DFT results

[PET-OMat-S (machine-learned potential)] intermetallic HfMo2 (Fd-3m, cubic), Zr-for-Hf substitution (Zr(Hf)), 1/8 substitution: energy of substitution = 0.08 eV
[GGA-PBE] Ge3Si3N8 (Imm2, orthorhombic), Al-for-Ge substitution (Al(Ge)) (4-fold site), 1/6 substitution (remark: doubtful: it includes the strain energy of another functional's geometry): energy of substitution = -0.95 eV
[rev-vdW-DF2] 2H-WTe2 (P63/mmc), Se substituting for Te, 1 in 16: energy of substitution = -0.65 eV
[PET-OMat-S (machine-learned potential)] indium gallium nitride (InGa2N3) (P3m1, trigonal), Cd-for-In substitution (Cd(In)) (site 1 of 2), 1/6 substitution: energy of substitution = 1.83 eV
[DFT-LDA] tin germanide (SnGe5) (P3m1, trigonal), Ga-for-Sn substitution (Ga(Sn)), 1/4 substitution: energy of substitution = -0.28 eV
[DFT-LDA] hafnium niobium titanium silicide (Hf2NbTi5Si8) (Pmm2, orthorhombic), Y-for-Hf substitution (Y(Hf)) (site 1 of 2), 1/4 substitution (remark: doubtful: it includes the strain energy of another functional's geometry): energy of substitution = 0.12 eV
[DFT-LDA] HfSTe (P3m1, trigonal), P-for-S substitution (P(S)), 1/9 substitution (remark: doubtful: it includes the strain energy of another functional's geometry): energy of substitution = 1.71 eV
[MACE-MPA-0 (machine-learned potential)] intermetallic ScTa2V (Pmm2, orthorhombic), Nb-for-Sc substitution (Nb(Sc)), 1/8 substitution: energy of substitution = -0.90 eV